When orthorhombic Am$_{2}$PN$_{4}$ (#62) is calculated with r²SCAN, the P-site V$_{zz}$ is 1.34 ×10²¹ V/m² and the EFG asymmetry (P) is 0.98. We ran r²SCAN on rhombohedral Li$_{3}$Y$_{3}$PaS$_{8}$ (#166) and found that its 4d orbital population per Y atom (occupied states) is 1.7, its 6d orbital population per Pa atom (occupied states) is 2.5, its 5f orbital population per Pa atom (occupied states) is 1.8, its DOS-weighted average of E − E$_{VBM}$ over occupied Pa 5f states is -1.43 eV, its 3p orbital population per S atom (occupied states) is 4.8 and its DOS-weighted average of E − E$_{VBM}$ over occupied S 3p states is -3.80 eV. When monoclinic KGaTi$_{2}$O$_{6}$ (#15) is calculated with r²SCAN, the magnitude of e²qQ/h at the Ga site is 9.52 MHz, the highest ν$_{NQR}$(Ga) is 5.49 MHz, the Ti-site V$_{zz}$ is -1.74 ×10²¹ V/m², the EFG asymmetry (Ti) is 0.95, the magnitude of e²qQ/h at the Ti site is 10.4 MHz and the highest ν$_{NQR}$(Ti) is 2.02 MHz. We ran r²SCAN on orthorhombic KNbB$_{2}$O$_{6}$ (#31) and found that its electron effective mass is 1.50 m_0. When triclinic C$_{6}$H$_{6}$As$_{2}$Cl$_{4}$N$_{2}$ (#2) is calculated with r²SCAN+rVV10, the single-crystal elastic constant C11 is 13.0 GPa, the single-crystal elastic constant C12 is 5.9 GPa, the single-crystal elastic constant C13 is 7.7 GPa, the single-crystal elastic constant C22 is 26.5 GPa, the single-crystal elastic constant C23 is 7.9 GPa and the single-crystal elastic constant C33 is 20.1 GPa. When Au4InAl (C2/m) is calculated with r²SCAN, the atomic volume is 17.9 Å³/atom. We ran r²SCAN on orthorhombic Cu$_{2}$ZrGe (#63) and found that its Drude plasma energy ħΩ_p is 3.35 eV, its RMS Fermi velocity is 4.38 ×10⁵ m/s, its ρλ is 20.8 ×10⁻¹⁶ Ω m², its smallest principal plasma frequency is 2.91 eV, its maximum plasma frequency is 3.87 eV and its ρλ along the most favorable axis is 16.4 ×10⁻¹⁶ Ω m². We ran r²SCAN shifted to the HSE06 gap on hexagonal La$_{2}$O$_{2}$(CN$_{2}$) (lanthanum dioxymonocyanamide) (#194) and found that its n(E ⊥ c) at 589 nm is 1.89 and its refractive index along the c axis at 589 nm is 2.22.